DFT results

Crystal	Space group	System	Functional	Remark	Work function Φ averaged over both faces [eV]
cubic cobalt monosilicide (CoSi)	P2₁3	freestanding 0.62-nm-thick (110)-oriented thin film, 12 atomic layers, Si-terminated on both faces and cut 0.58 Å above the next Co/Si layer, with an ordered F adlayer of 3.7 atoms/nm² on the top face	PBEsol on rescaled r2SCAN geometries	this method missed its lab check on elements' work functions	5.12